DFT results

When an intermediate minimum on the potential energy surface for the gas-phase ligand exchange CuCl + BH3 → CuH + BH2Cl (singlet, both breaking and forming bonds present) is calculated with ωB97X-D3(BJ), the entropy relative to the separated reactants at 298 K and 1 bar is -123.2 J/(mol K), the length of the extra copper-boron bond connecting the two reaction partners is 2.23 Å, the Mayer bond order (MBO) of the additional Cu–B bond linking the reactants is 0.28 and the net charge of the first reactant fragment from Hirshfeld population analysis is 0.31 e. When the reactant complex of the gas-phase protolysis TiCl4 + HN(CH3)2 → Ti(N(CH3)2)Cl3 + HCl (singlet) is calculated with ωB97X-D3(BJ), the entropy relative to the separated reactants at 298 K and 1 bar is -165.2 J/(mol K) and the net charge of the first reactant fragment from Hirshfeld population analysis is -0.22 e. When the reactant complex of the gas-phase abstraction Ru(cymene)(tmm) + OH → Ru(cyclo[C(C(CH3)2)CHCHC(CH3)CHCH])(tmm) + H2O (doublet; cymene: p-cymene, tmm: trimethylenemethane) is calculated with ωB97X-D3(BJ), the entropy relative to the separated reactants at 298 K and 1 bar is -126.5 J/(mol K), the length of the extra ruthenium-oxygen bond connecting the two reaction partners is 1.93 Å, the Mayer bond order (MBO) of the additional Ru–O bond linking the reactants is 0.87, the net charge of the first reactant fragment from Hirshfeld population analysis is 0.28 e and the net spin population (α − β) on the first reactant moiety is 0.91. When the reactant complex of the gas-phase ligand exchange WH2Cp2 + Al(CH3)3 → WH(CH3)Cp2 + AlH(CH3)2 (singlet spin state) is calculated with ωB97X-D3(BJ), the entropy relative to the separated reactants at 298 K and 1 bar is -179.3 J/(mol K), the length of the extra tungsten-aluminum bond connecting the two reaction partners is 3.05 Å, the Mayer bond order (MBO) of the additional W–Al bond linking the reactants is 0.29 and the net charge of the first reactant fragment from Hirshfeld population analysis is 0.37 e.